Calculated properties

ωB97M-V/SMD//B3LYP-D4 run on aqueous-phase reaction of OH⁻ with SiH(SiH3)F-SiH3 (Si cluster model) that breaks the Si-Si bond, associative attack at 1 molar etchant, with 3 more water molecules included explicitly (remark: this method missed its lab check) finished: ΔEel(separated reactants → product complex) = -175.0 kJ mol⁻¹